According to HISS, an O vacancy near the interface of a Hf$_{0.5}$Zr$_{0.5}$O$_2$ and SiO$_2$ bilayer on Si(001), Hf$_{0.5}$Zr$_{0.5}$O$_2$ outermost (2.1 Å into the amorphous SiO2 from interface 2, the first interface of SiO2 with Hf0.5Zr0.5O2, at a site bonded to 2 Si) (remark: one site in one model; shallow levels aren't counted; includes a wider rearrangement of the stack) has an equilibrium charge state at E$_F$ = E$_{VBM}$ of Si of 2 e and a q at E$_F$ = E$_{CBM}$ of Si of 0.00 e. According to HSE06, interstitial Si near the interface of SiO2 on Si(001) (model 3) (5.4 Å into the Si from interface 1, bonded to 4 Si at charge +2, bonded to 4 Si at charge -1) (remark: one site in one model; shallow levels aren't counted; the defect moves or rebonds away from this site; its depth differs with its charge) has an equilibrium charge state at E$_F$ = E$_{VBM}$ of Si of 2 e and a q at E$_F$ = E$_{CBM}$ of Si of 0.00 e. According to HISS, Si_db + O (site back-bonded to three Si) near the interface of a HfSiO$_4$ film on a Si(001) substrate (0.6 Å into the Si from interface 2, the lower (001) face of Si against HfSiO4) (remark: one site in one model; shallow levels aren't counted; a lower structure may be missing; the passivant also bonds to other atoms; the defect moves or rebonds away from this site; includes a wider rearrangement of the stack; its rebonding leaves an atom further out short of a bond) has an equilibrium charge state at E$_F$ = E$_{VBM}$ of Si of 1 e and a q at E$_F$ = E$_{CBM}$ of Si of -1 e. According to HSE06, interstitial Si near the interface of Si4O5N2 on Si(001) (1.2 Å into the Si from interface 1, bonded to 1 N + 1 O + 1 Si at charge +2, bonded to 1 N + 3 Si at charge 0) (remark: one site in one model; shallow levels aren't counted) has an equilibrium charge state at E$_F$ = E$_{VBM}$ of Si of 2 e and a q at E$_F$ = E$_{CBM}$ of Si of 0.00 e.